Computed values

## ScTiRe4 (space group F-43m)
MACE-MPA-0 (machine-learned potential) results
ω_max(Γ) of the simulation cell: 264.7 cm-1

## CdZnTe2 (space group Cm, No. 8)
Stillinger-Weber (force field) results
ω_max(Γ) of the simulation cell: 267.2 cm-1

## CsZnSbBr6 (space group P312, No. 149)
r2SCAN results
ω_max(Γ) of the simulation cell: 189.2 cm-1

## Ba2AlNbO6 (space group Fm-3m, No. 225)
r2SCAN results
ω_max(Γ) of the simulation cell: 761.5 cm-1